Formula  Case  Method  Remark  Distance of the departing nitrogen atom from the attacked silicon atom [Å]  Interatomic distance from the attacked Si center to the attacking H of the reacting molecule [Å]  Distance between the attacking H of the molecule and the transferred H [Å]  Distance between the leaving N and the transferred H [Å]
Hf2Si2O5N2 (amorphous)  reaction Si-N + H2 → Si-H + H-N of one molecule with one Si-N bond, at one 1.78 Å bond picked for a low product, with the attacked Si bonded to 3 O and 1 N, and the leaving N to 3 Si at angles of 116° and 120° to the bond, with the molecule beside it, before it reacts  r²SCAN+rVV10  a learned potential made the glass  1.80  2.44  0.74  2.27